DFT results

a-InGaZnO₄ (cooled at 3 K/ps) with interstitial H (q = -1, hydroxyl with O–Ga = 1.84 Å and O–Zn = 2.00 Å, next O at 1.63 Å from H) was studied in r²SCAN (remark: a learned potential made the glass; this method's wavenumbers just missed their lab check), where its harmonic O-H stretching frequency equals 2963 cm-1, its O–H distance equals 1.001 angstrom and its net Bader charge of H equals 0.61 e.
Within rev-vdW-DF2//r²SCAN+rVV10, the Cu(110) surface carrying 8.4 adsorbed sulfur atoms per nm², with no termination before adsorption (simulation cell with a 0.72 nm² cross-section parallel to the surface) (remark: a rebuilt layer, which a real surface needn't reach; r2SCAN+rVV10 missed its lab check on level shifts) is found to have an electron work function of 5.37 eV and a change in work function from the unmodified surface of 0.64 eV.
Within r²SCAN-D4//ωB97X-D3(BJ), the reactant complex of the gas-phase reaction Al(CH3CH(CH3)O)(CH3)2 + Si(NH2)(OSiH3)3 → Al(NHSi(OSiH3)3)(CH3)2 + CH3CH(CH3)OH (singlet; second reactant: a molecular model of an amino group on oxide; surface modeled: silicon oxynitride) (remark: not checked against measurements) is found to have a 298 K enthalpy referenced to the isolated reactants of -110.0 kJ mol⁻¹.
Within PBE0-D3(BJ)//ωB97X-D3(BJ), the gas-phase dissociation GaMe2(CH2Ph) → GaMe2 + CH2Ph (remark: not checked against measurements) is found to have a BDE(0 K) of 2.63 eV.